PBEsol ΔSCF on r²SCAN+rVV10 geometries predicts that a C atom (in C3H9Si; bonded to 3 H and Si; one of 3 alike) of reacted SiMe3Cl (split into C3H9Si (on O) and Cl (on Hf)) on HfO2(001) (monoclinic, hydroxylated, bridging OH at 7.6 nm⁻²) (adsorbed at an areal density of 0.95/nm²) (remark: not checked against measurements; other products may be lower) has a C 1s BE shift referenced to C attached to 3 H and one Si in chlorotrimethylsilane vapor of -1.33 eV.
r²SCAN ΔSCF gives F on C's site in 4H-SiC (P63mc) (4H polytype, charge +3, on the C site with 4 Si at 1.88 to 1.90 Å, atom: C with 4 Si at 1.81 to 1.94 Å, 3.2 Å from the defect) (remark: such values missed their lab check) a C 1s core-level shift relative to the same site in the perfect crystal of 1.47 eV, a ΔEB(C 1s) relative to the perfect-crystal C site average of 1.44 eV, a C 1s initial-state CLS vs. the equivalent site in defect-free bulk of 1.51 eV and a final-state contribution to the C 1s core-level shift relative to the same site in the perfect crystal of -0.04 eV.
PBEsol ΔSCF on r²SCAN+rVV10 geometries predicts that a C atom (in C6H17N2OZr; bonded to 3 H and C; one of 2 alike) of the adsorbed product of the step O-Zr(NEtMe)3* + H2O → O-Zr(NEtMe)2(OH)* + HNEtMe (earlier: Zr(NEtMe)4 binds at O-H and loses NEtMe as HNEtMe) on amorphous InGaZnO4 with a surface OH density of 6.9 nm⁻² (adsorbed at an areal density of 0.86/nm²) (remark: not checked against measurements; one small patch, and a learned potential made the glass; the surface is metastable, as it has a lower form; the product may have lower forms) has a core-level C 1s binding-energy shift (relative to C bonded to 3 H and C in gaseous Zr(NEtMe)4) of -0.49 eV.
RPBE ΔSCF on r²SCAN+rVV10 geometries predicts that a C atom (in C3NiO3; bonded to O and Ni) of the adsorbed product of the step Ni(CO)4 → Ni(CO)3* + CO* on clean Ru(0001) surface (adsorbed at an areal density of 0.99/nm²) (remark: not checked against measurements; the product may have lower forms) has a C 1s core-electron binding energy shift (ΔCEBE) from the C with bonded neighbours O and Ni in Ni(CO)4 vapour, once the pre-adsorption work function is added to the surface value of -3.18 eV.
HSE06 ΔSCF on r²SCAN geometries gives C on the Si site next to C on the N site (CSi–CN) in β-Si3N4 (charge -1, on the N site with 3 Si at 1.73 to 1.74 Å, atom: C with 1 C at 1.37 Å and 2 Si at 1.81 Å, part of the defect) (remark: such values missed their lab check) a C 1s core-level shift with respect to C_Si in the 0 charge state of -7.46 eV.
RPBE ΔSCF on r²SCAN+rVV10 geometries predicts that a C atom (bonded to 2 O and C) of intact adsorbed acetic acid on Ir(111) surface with a 1/4 ML (2×2) oxygen overlayer in fcc hollow sites (adsorbed at an areal density of 0.98/nm²) (remark: not checked against measurements; at best metastable, as a reacted form is lower) has a vacuum-referenced C 1s binding-energy shift (work function of the adsorbate-free surface added) vs. gas-phase AcOH (C bonded to 2 O and C) of -1.99 eV.
PBEsol ΔSCF on r²SCAN+rVV10 geometries predicts that a C atom (in C3H7O; bonded to H, O and 2 C) of reacted iPrOH (split into C3H7O (on Si) and H (on O)) on amorphous SiO2 after drying, with 1.4 free OH/nm² and exposed, strained Si centers (adsorbed at an areal density of 0.69/nm²) (remark: not checked against measurements; one small patch, and a learned potential made the glass; the surface is metastable, as it has a lower form; other products may be lower) has a core-level C 1s binding-energy shift (relative to C bonded to H, O and 2 C in gaseous iPrOH) of 0.25 eV.
RPBE ΔSCF on r²SCAN+rVV10 geometries gives a C atom (bonded to H and 2 C; one of 2 alike) of intact adsorbed NiCp2 on pristine RuAl (110) facet (adsorbed at an areal density of 1.00/nm²) (remark: not checked against measurements; partly dissociated, with a bond stretched by over 18%) a C 1s binding energy shift relative to C bonded to 4 H in gas-phase CH4, with the work function of the adsorbate-free surface added of -2.51 eV.